DFT results

| formula | space group | case | method | remark | result |
|---|---|---|---|---|---|
| wurtzite SiGe | - | -3.6% uniaxial strain along [0001], other dimensions held | Tersoff (force field) | - | energy relative to the unstrained structure 16.10 meV atom⁻¹; uniaxial normal stress (compression negative) -6.879 GPa |
| B3 aluminium antimonide | - | +1% uniaxial strain along [111] | MACE-MPA-0 (machine-learned potential) | - | energy relative to the unstrained structure 0.746 meV atom⁻¹; uniaxial normal stress (compression negative) 0.800 GPa |
| rhombohedral ScAlIn2O6 | R3 | -3% uniaxial strain along [0001] | DFT (PBE) | - | energy relative to the unstrained structure 6.356 meV atom⁻¹; uniaxial normal stress (compression negative) -5.790 GPa |
| NbWTe4 | - | two-dimensional crystal, +3% biaxial strain in its plane | PET-OMAD-S (machine-learned potential) | - | energy relative to the unstrained structure 15.54 meV atom⁻¹; mean in-plane 2D stress (positive = tensile) 2.184 N/m |
| W2S3Se | - | two-dimensional crystal, +4% biaxial strain in its plane | PET-OMAD-S (machine-learned potential) | - | energy relative to the unstrained structure 48.13 meV atom⁻¹; mean in-plane 2D stress (positive = tensile) 6.066 N/m |
| A15 Ti3Ir | Pm-3n | -1% biaxial strain in the (111) plane | MACE-MPA-0 (machine-learned potential) | - | energy relative to the unstrained structure 1.896 meV atom⁻¹; average in-plane stress (σxx + σyy)/2 (tensile > 0) -2.091 GPa |
| trigonal W4Se5Te3 | P3m1 | -1.5% uniaxial strain along [1-100] | PBE+D3(BJ) | - | energy relative to the unstrained structure 2.727 meV atom⁻¹; uniaxial normal stress (compression negative) -2.700 GPa |
| tetragonal Ag2Cd | I4/mmm | +1.5% biaxial strain in the (001) plane | DFT (PBEsol) | doubtful | energy relative to the unstrained structure 2.410 meV atom⁻¹ |
| rhombohedral MgCdSSe | R3m | +2.4% uniaxial strain along [0001] | DFT (PBEsol) | - | energy relative to the unstrained structure 2.759 meV atom⁻¹; uniaxial normal stress (compression negative) 1.563 GPa |
| Ba3ZrTi2O9 | P-3m1 | +3% shear strain between [0001] and [1-100] | DFT (PBEsol) | - | energy relative to the unstrained structure 4.072 meV atom⁻¹; shear stress 3.305 GPa |
| trigonal TiAsCl | P3m1 | +3% biaxial strain in the (0001) plane | PBE+D3(BJ) | - | energy relative to the unstrained structure 11.67 meV atom⁻¹; average in-plane stress (σxx + σyy)/2 (tensile > 0) 3.340 GPa |
| rhombohedral zinc germanium dinitride | R3m | +2.25% shear strain between [11-20] and [1-100] | revPBE+D3(BJ) | - | energy relative to the unstrained structure 1.385 meV atom⁻¹; shear stress 1.786 GPa |
| AlGa3O6 | Cm | -1% uniaxial strain along [001] | PET-MAD-S 1.6 (machine-learned potential) | - | energy relative to the unstrained structure 0.914 meV atom⁻¹; uniaxial normal stress (compression negative) -2.811 GPa |
| trigonal Ga2AlSb3 | P3m1 | +2% biaxial strain in the (10-10) plane | PET-MAD-S 1.6 (machine-learned potential) | - | energy relative to the unstrained structure 7.811 meV atom⁻¹; average in-plane stress (σxx + σyy)/2 (tensile > 0) 2.070 GPa |
| hexagonal Zn3TlPAs2 | P-6m2 | -0.5% biaxial strain in the (0001) plane | PET-OMat-S (machine-learned potential) | - | energy relative to the unstrained structure 0.343 meV atom⁻¹; average in-plane stress (σxx + σyy)/2 (tensile > 0) -0.455 GPa |
| monoclinic Pb5CdTe6 | C2/m | +1.5% uniaxial strain along [010] | GFN1-xTB (tight binding) | - | energy relative to the unstrained structure 0.994 meV atom⁻¹; uniaxial normal stress (compression negative) 0.681 GPa |